First-principles data

When an O atom (neighbours Ga at 1.82 Å (which has 4 O), Zn at 1.92 Å (4 O), Zn at 1.94 Å (4 O)) in amorphous Ga-Zn-O with Ga:Zn = 1:2 (sample 3, generated by quenching, no defect introduced, smeared by 1 eV, energy axis anchored to the peak position measured for ZnO) is calculated with LAK with a full core hole on r2SCAN geometries (remark: not checked against measurements; a learned potential made the glass), the peak cross-section of the O K-edge absorption (1st of 2 peaks) is 1.03 Mb and the peak cross-section of the O K-edge absorption (2nd of 2 peaks) is 0.37 Mb. When an O atom (neighbours Zn at 1.96 Å (which has 4 O), Zn at 2.01 Å (4 O), In at 2.12 Å (5 O), Zn at 2.28 Å (4 O)) in amorphous In-Zn-O with In:Zn = 1:2 (sample 6, generated by quenching, no defect introduced, smeared by 1 eV, energy axis anchored to the peak position measured for ZnO) is calculated with r2SCAN with a full core hole (remark: not checked against measurements; a learned potential made the glass), the peak cross-section of the O K-edge absorption (1st of 2 peaks) is 1.06 Mb and the peak cross-section of the O K-edge absorption (2nd of 2 peaks) is 1.08 Mb. When an O atom (neighbours Ga at 1.84 Å (which has 4 O), Zn at 1.97 Å (4 O), In at 2.08 Å (6 O)) in non-crystalline InGaZnO4 formed by cooling at 270 kelvin per picosecond (sample 6, generated by quenching, no defect introduced, smeared by 1 eV, energy axis anchored to the peak position measured for ZnO) is calculated with r2SCAN with half a core hole (remark: not checked against measurements; a learned potential made the glass), the peak cross-section of the O K-edge absorption (1st of 3 peaks) is 1.06 Mb, the peak cross-section of the O K-edge absorption (2nd of 3 peaks) is 0.74 Mb and the peak cross-section of the O K-edge absorption (3rd of 3 peaks) is 0.74 Mb. We ran r2SCAN with half a core hole on an O atom (neighbours Ga at 1.88 Å (which has 5 O), Zn at 1.98 Å (6 O), Ga at 1.99 Å (5 O), Zn at 2.13 Å (5 O)) in amorphous Ga-Zn-O with Ga:Zn = 2:1 (sample 3, generated by quenching, no defect introduced, smeared by 1 eV, energy axis anchored to the peak position measured for ZnO) (remark: not checked against measurements; a learned potential made the glass) and found that its peak cross-section of the O K-edge absorption (1st of 3 peaks) is 1.16 Mb, its peak cross-section of the O K-edge absorption (2nd of 3 peaks) is 1.32 Mb and its peak cross-section of the O K-edge absorption (3rd of 3 peaks) is 0.40 Mb. We ran r2SCAN with half a core hole on an O atom (neighbours In at 2.06 Å (which has 5 O), Ga at 2.06 Å (5 O), Ga at 2.07 Å (5 O), In at 2.23 Å (6 O)) in amorphous In-Ga oxide (In:Ga = 1:2) (defect-free, quenched sample 5, 1 eV broadening, energy scale calibrated to ZnO's measured peak) (remark: not checked against measurements; a learned potential made the glass) and found that its peak cross-section of the O K-edge absorption (1st of 2 peaks) is 1.28 Mb and its peak cross-section of the O K-edge absorption (2nd of 2 peaks) is 0.87 Mb. When an O atom (neighbours Ga at 1.85 Å (which has 5 O), Ga at 1.87 Å (4 O), Ga at 2.02 Å (5 O); 1.45 Å from the defect) at an O vacancy (charge +2; the missing O was bonded to 3 Ga; nearest metals Ga at 1.8 Å, Ga at 2.0 Å, Ga at 2.4 Å, Ga at 3.2 Å and Ga at 3.2 Å) in amorphous Ga-Zn-O with Ga:Zn = 5:1 (broadening width 1 eV, energies corrected to reproduce the experimental peak in ZnO) is calculated with LAK with a full core hole on r2SCAN geometries (remark: not checked against measurements; a learned potential made the glass), the peak cross-section of the O K-edge absorption (1st of 5 peaks) is 1.12 Mb, the peak cross-section of the O K-edge absorption (2nd of 5 peaks) is 0.81 Mb, the peak cross-section of the O K-edge absorption (3rd of 5 peaks) is 0.59 Mb, the peak cross-section of the O K-edge absorption (4th of 5 peaks) is 0.59 Mb and the peak cross-section of the O K-edge absorption (5th of 5 peaks) is 0.42 Mb. When an O atom (neighbours Zn at 1.90 Å (which has 4 O), Zn at 1.94 Å (3 O), Zn at 2.01 Å (4 O), Zn at 2.06 Å (3 O); 2.82 Å from the defect) at an O vacancy (charge 0; the missing O was bonded to 4 Zn; nearest metals Zn at 1.5 Å, Zn at 1.7 Å, Zn at 2.0 Å, Zn at 2.1 Å and Zn at 2.8 Å) in amorphous Ga-Zn oxide (Ga:Zn = 1:5) (1 eV broadening, energy scale calibrated to ZnO's measured peak) is calculated with LAK with a full core hole on r2SCAN geometries (remark: not checked against measurements; a learned potential made the glass), the peak cross-section of the O K-edge absorption (1st of 3 peaks) is 0.97 Mb, the peak cross-section of the O K-edge absorption (2nd of 3 peaks) is 0.39 Mb and the peak cross-section of the O K-edge absorption (3rd of 3 peaks) is 0.41 Mb. We ran LAK with a full core hole on r2SCAN geometries on an O atom (neighbours Ga at 1.87 Å (which has 4 O), Zn at 1.92 Å (4 O), In at 2.21 Å (6 O)) in a-InGaZnO (In:Ga:Zn = 1:4:1) (sample 1, generated by quenching, no defect introduced, smeared by 1 eV, energy axis anchored to the peak position measured for ZnO) (remark: not checked against measurements; a learned potential made the glass) and found that its peak cross-section of the O K-edge absorption (1st of 3 peaks) is 1.08 Mb, its peak cross-section of the O K-edge absorption (2nd of 3 peaks) is 0.78 Mb and its peak cross-section of the O K-edge absorption (3rd of 3 peaks) is 0.41 Mb. We ran r2SCAN with a full core hole on an O atom (neighbours Ga at 1.87 Å (which has 4 O), Ga at 2.06 Å (5 O), In at 2.12 Å (6 O)) in amorphous In-Ga-O with In:Ga = 1:5 (sample 4, generated by quenching, no defect introduced, smeared by 1 eV, energy axis anchored to the peak position measured for ZnO) (remark: not checked against measurements; a learned potential made the glass) and found that its peak cross-section of the O K-edge absorption (1st of 3 peaks) is 1.19 Mb, its peak cross-section of the O K-edge absorption (2nd of 3 peaks) is 0.65 Mb and its peak cross-section of the O K-edge absorption (3rd of 3 peaks) is 0.79 Mb. We ran r2SCAN with half a core hole on an O atom (neighbours In at 2.09 Å (which has 5 O), In at 2.15 Å (5 O), In at 2.18 Å (6 O)) in a-InGaZnO (In:Ga:Zn = 10:1:1) (sample 1, generated by quenching, no defect introduced, smeared by 1 eV, energy axis anchored to the peak position measured for ZnO) (remark: not checked against measurements; a learned potential made the glass) and found that its peak cross-section of the O K-edge absorption (1st of 2 peaks) is 1.18 Mb and its peak cross-section of the O K-edge absorption (2nd of 2 peaks) is 0.81 Mb. We ran r2SCAN with half a core hole on an O atom (neighbours Zn at 1.86 Å (which has 4 O), Zn at 1.99 Å (4 O), Zn at 2.01 Å (4 O), Zn at 2.18 Å (5 O)) in a-InGaZnO (In:Ga:Zn = 1:1:2) (sample 6, generated by quenching, no defect introduced, smeared by 1 eV, energy axis anchored to the peak position measured for ZnO) (remark: not checked against measurements; a learned potential made the glass) and found that its peak cross-section of the O K-edge absorption (1st of 3 peaks) is 1.17 Mb, its peak cross-section of the O K-edge absorption (2nd of 3 peaks) is 0.71 Mb and its peak cross-section of the O K-edge absorption (3rd of 3 peaks) is 0.61 Mb. When an O atom (neighbours Ga at 1.84 Å (which has 4 O), Ga at 2.05 Å (5 O), In at 2.21 Å (6 O), In at 2.43 Å (6 O); 2.68 Å from the defect) at an O vacancy (charge 0; the missing O was bonded to 1 In and 2 Ga; nearest metals Ga at 1.5 Å, In at 2.1 Å, Ga at 2.1 Å, In at 3.0 Å and In at 3.5 Å) in amorphous In-Ga oxide (In:Ga = 2:1) (1 eV broadening, energy scale calibrated to ZnO's measured peak) is calculated with r2SCAN with a full core hole (remark: not checked against measurements; a learned potential made the glass), the peak cross-section of the O K-edge absorption (1st of 2 peaks) is 1.21 Mb and the peak cross-section of the O K-edge absorption (2nd of 2 peaks) is 0.69 Mb.